DFT results

| crystal | system | method | length of the shortest copper–copper bond [angstrom] | maximum Cu–Cu bond length [angstrom] | surface–adsorbate Cu–N bond length [angstrom] |
|---|---|---|---|---|---|
| clean Cu(111) | surface Cu atom (bonded to 9 Cu, and to N of the adsorbate; 0.1 Å above the adsorbate-free surface's top heavy atom; one of 3 alike) beside adsorbed atomic N, coverage 1.14 per nm² | r2SCAN+rVV10 | 2.47 | 2.67 | 1.82 |